Simulation summary

Ti$_{2}$MoWGe$_{4}$Si$_{4}$ (#21) by DFT-LDA (remark: doubtful: it includes the strain energy of another functional's geometry) -> ΔE$_{mix}$ vs. F222 TiWGe$_{2}$Si$_{2}$ and F222 TiMoGe$_{2}$Si$_{2}$ -0.356 meV/atom